DFT results

* wurtzite AlN [P63mc], S on N's site next to a vacancy of Al, charge +1, spin 3/2, about Cs symmetry, nucleus: Al with 4 N at 1.87 to 1.88 Å, 1.88 Å from the atom with the most spin, mean of 2 alike: DD-PBE0 on HSE06 geometries (remark: the ground state is unsure) ²⁷Al CQ -2.86 MHz, ∫(ρ↑ − ρ↓) dV over the atom's Voronoi cell 0.002 electrons
* α-Al2O3, C–La complex (C_Al–La_Al), charge 0, spin 1/2, about C1 symmetry, nucleus: Al with 6 O at 1.76 to 2.05 Å, 2.44 Å from the atom with the most spin: PBEsol on HSE06 geometries ²⁷Al CQ -7.98 MHz, ∫(ρ↑ − ρ↓) dV over the atom's Voronoi cell 0.004 electrons